When an In atom (neighbours O at 2.07, 2.10, 2.15, 2.19, 2.32 and 2.39 Å; nearest metal In at 3.20 Å; 3.29 Å from the defect) at interstitial H (charge 0; as H on metal; nearest metals Zn at 1.7 Å, Zn at 1.7 Å, Ga at 2.8 Å, In at 3.1 Å and In at 3.2 Å) in a-InGaZnO<sub>4</sub> model prepared by cooling at 3 K/ps is calculated with HSE06 on r2SCAN geometries (remark: a learned potential made the glass; the structure isn't a minimum in HSE06; this method's Ga and In couplings were 30 to 70% too small in two measured radicals; the isotropic part lacks core polarization; this form is never the stable one in HSE06), the a<sub>iso</sub>(¹¹⁵In) is -37.5 MHz, the smallest-magnitude principal value of the ¹¹⁵In hyperfine tensor is -36.1 MHz, the principal ¹¹⁵In hyperfine coupling constant of intermediate magnitude is -37.3 MHz and the A<sub>max</sub>(¹¹⁵In) (hyperfine principal value of largest magnitude) is -39.0 MHz.